Computed values

According to HSE06 on r²SCAN geometries, an In atom (bonded to 5 O at 2.06 to 2.17 Å) in amorphous In-Ga-Zn oxide (In:Ga:Zn = 10:1:1) (defect-free, quenched sample 5) (remark: such values missed their lab check, which had only other elements; a learned potential made the glass; the sign means little, as η is near 1) has a quadrupole coupling constant C_Q of ¹¹⁵In of -236 MHz.
According to HSE06 on r²SCAN geometries, an In atom (bonded to 5 O; to 4 O without the defect; 2.70 Å from the defect) at an O vacancy holding two H (charge +2; as one H on metal and a hydroxyl; the missing O was bonded to 4 In; nearest metals In at 2.1 Å, In at 2.3 Å, In at 2.5 Å, In at 2.6 Å and Ga at 3.3 Å) in amorphous In-Ga-Zn-O (In:Ga:Zn = 4:1:1) (remark: such values missed their lab check, which had only other elements; a learned potential made the glass; the sign means little, as η is near 1) has a quadrupole coupling constant C_Q of ¹¹⁵In of 292 MHz.
At the LAK on r²SCAN geometries level, an In atom (bonded to 5 O; 3.27 Å from the defect) at an O vacancy (charge +2; the missing O was bonded to 1 In, 2 Ga and 1 Zn; nearest metals In at 2.3 Å, Zn at 2.4 Å, Ga at 2.6 Å, Ga at 2.7 Å and Ga at 3.1 Å) in amorphous In-Ga-Zn oxide (In:Ga:Zn = 3:2:1) (remark: such values missed their lab check, which had only other elements; a learned potential made the glass) shows a quadrupole coupling constant C_Q of ¹¹⁵In of 283 MHz.
At the r2SCAN meta-GGA level, an In atom (bonded to 5 O; to 4 O without the defect; 2.62 Å from the defect) at interstitial H (charge +1; as a hydroxyl; nearest metals Zn at 2.3 Å, Ga at 2.6 Å, In at 2.6 Å, In at 2.7 Å and Ga at 2.9 Å) in amorphous In-Ga-Zn oxide (In:Ga:Zn = 2:3:1) (remark: such values missed their lab check, which had only other elements; a learned potential made the glass) shows a quadrupole coupling constant C_Q of ¹¹⁵In of -221 MHz and a quadrupole asymmetry parameter η of 0.54.
At the HSE06 on r²SCAN geometries level, an In atom (neighbours O at 2.03, 2.08, 2.14 and 2.51 Å; H at 1.78 Å; nearest metal Zn at 2.94 Å; 1.78 Å from the defect) at an O vacancy holding one H (charge +1; as H on metal; the missing O was bonded to 3 In; nearest metals In at 2.0 Å, In at 2.3 Å, In at 3.4 Å, In at 3.6 Å and In at 3.8 Å) in amorphous ternary oxide containing indium and zinc in a mole ratio of 2 to 1 (remark: such values missed their lab check, which had only other elements; a learned potential made the glass) shows a quadrupole coupling constant C_Q of ¹¹⁵In of -216 MHz and a quadrupole asymmetry parameter η of 0.57.
At the HSE06 on r²SCAN geometries level, an In atom (bonded to 6 O at 2.17 to 2.23 Å) in amorphous ternary oxide containing indium and zinc in a mole ratio of 5 to 1 (sample 3, generated by quenching, no defect introduced) (remark: such values missed their lab check, which had only other elements; a learned potential made the glass) shows a quadrupole coupling constant C_Q of ¹¹⁵In of 92 MHz.
According to LAK on r²SCAN geometries, an In atom (bonded to 6 O; 3.92 Å from the defect) at an O vacancy holding two H (charge 0; as two H on metals; the missing O was bonded to 2 In and 2 Zn; nearest metals In at 2.1 Å, Zn at 2.3 Å, In at 2.4 Å, Zn at 2.6 Å and Zn at 3.7 Å) in amorphous In-Ga-Zn-O (In:Ga:Zn = 5:1:3) (remark: such values missed their lab check, which had only other elements; a learned potential made the glass) has a quadrupole coupling constant C_Q of ¹¹⁵In of 111 MHz.
According to HSE06 on r²SCAN geometries, an In atom (bonded to 5 O; 3.53 Å from the defect) at an O vacancy (charge +2; the missing O was bonded to 3 In and 1 Zn; nearest metals In at 2.5 Å, In at 2.6 Å, Zn at 2.7 Å, In at 2.9 Å and In at 3.4 Å) in amorphous In-Ga-Zn-O (In:Ga:Zn = 3:1:1) (remark: such values missed their lab check, which had only other elements; a learned potential made the glass) has a quadrupole coupling constant C_Q of ¹¹⁵In of 120 MHz.
At the HSE06 on r²SCAN geometries level, an In atom (bonded to 5 O at 2.09 to 2.28 Å) in amorphous ternary oxide containing indium and gallium in a mole ratio of 3 to 1 (sample 7, generated by quenching, no defect introduced) (remark: such values missed their lab check, which had only other elements; a learned potential made the glass) shows a quadrupole coupling constant C_Q of ¹¹⁵In of -218 MHz.
At the HSE06 on r²SCAN geometries level, an In atom (bonded to 5 O; 3.53 Å from the defect) at an O vacancy holding two H (charge 0; as two H on metals; the missing O was bonded to 4 In; nearest metals In at 2.0 Å, In at 2.2 Å, In at 2.3 Å, In at 2.4 Å and In at 3.3 Å) in amorphous In2O3 (a-In2O3) (remark: such values missed their lab check, which had only other elements; a learned potential made the glass) shows a quadrupole coupling constant C_Q of ¹¹⁵In of 252 MHz.
At the LAK on r²SCAN geometries level, an In atom (with a share of the trapped electrons; neighbours O at 2.08, 2.17 and 2.19 Å; nearest metal Ga at 2.67 Å; 1.57 Å from the defect) at an O vacancy (charge 0; the missing O was bonded to 1 In, 1 Ga and 1 Zn; nearest metals Ga at 1.5 Å, In at 1.6 Å, Zn at 2.2 Å, Ga at 3.3 Å and Ga at 3.6 Å) in amorphous In-Ga-Zn-O (In:Ga:Zn = 1:4:1) (remark: such values missed their lab check, which had only other elements; a learned potential made the glass) shows a quadrupole coupling constant C_Q of ¹¹⁵In of -343 MHz and a quadrupole asymmetry parameter η of 0.47.
At the HSE06 on r²SCAN geometries level, an In atom (bonded to 6 O at 2.12 to 2.24 Å) in amorphous In-Ga-Zn-O (In:Ga:Zn = 1:3:6) (sample 5, generated by quenching, no defect introduced) (remark: such values missed their lab check, which had only other elements; a learned potential made the glass) shows a quadrupole coupling constant C_Q of ¹¹⁵In of -102 MHz.